In3Ga3P4As2 (#21), 1 + 1 superlattice
functional: DFT-r2SCAN
computed band gap: 0.97 eV